First-principles data

formula, space group, case, method, remark, surface energy [J/m2]
chalcopyrite SnBeAs2 (114) surface, -, -, r²SCAN, may be polar, 0.92
Tl2Ca2O5, Cmc21, (131) surface, r²SCAN, -, 0.77
Hf2In2N, P-3m1, (0001) surface, r²SCAN, -, 0.50
Cr2MnO6 (201) surface, "P42/mnm, No. 136", -, r²SCAN, -, 1.13
SnNiGe2As4 (103) surface, "I-42m, No. 121", no spin, r2SCAN+rVV10, -, 0.76
Au6Ti2Hf (310) surface, "Immm, No. 71", -, r²SCAN, -, 1.32
Al6Ga3Hg4Pd3Ir8 (001) surface, "Pmm2, No. 25", -, r²SCAN, -, 0.38
Ba2Ca3Si2N6, P-1, (10-1) surface, r²SCAN, -, 0.72
In4Pt2Zr5 (310) surface, "Pnnm, No. 58", -, r²SCAN, -, 1.49
ordered Hf2IrPdSnSb0.5As0.5 (11-20) surface, "R3m, No. 160", -, r²SCAN, -, 1.80
AlCdKP2 (201) surface, "P2/m, No. 10", -, r²SCAN, -, 0.50
Co4YB (11-23) surface, "P6/mmm, No. 191", -, r²SCAN, -, 2.27
L10 FePt, P4/mmm, (102) surface, r²SCAN, -, 2.24
Cu2IrLa4Si3HCl (0001) surface, "R3m, No. 160", -, r²SCAN, -, 0.28
η-Sn4Au (110) surface, "Ccce, No. 68", -, r²SCAN, perhaps lowered by a distortion, 0.42
TaPdBaKO6 (11-20) surface, "R3m, No. 160", -, r2SCAN+rVV10, -, 1.38
BiNbZr (001) surface, "I4/mmm, No. 139", -, r2SCAN+rVV10, -, 0.90
ZrCs2O3 (100) surface, "Cmcm, No. 63", -, r2SCAN+rVV10, -, 0.28
Au15Cu21Cs4 (0001) surface, "P-3m1, No. 164", -, r2SCAN+rVV10, -, 0.09
TaMn2Cu3Rb6Se4S8 (011) surface, "Fddd, No. 70", -, r²SCAN, -, 0.17
Cr2AgF7 (101) surface, "Imma, No. 74", -, r²SCAN, -, 0.82
La3KTe4 (01-18) surface, "R-3m, No. 166", -, r2SCAN+rVV10, -, 0.48
PtSbAs (100) surface, "Pbca, No. 61", -, r2SCAN+rVV10, -, 1.33
FeMnB (301) surface, "Fmmm, No. 69", -, r²SCAN, -, 2.47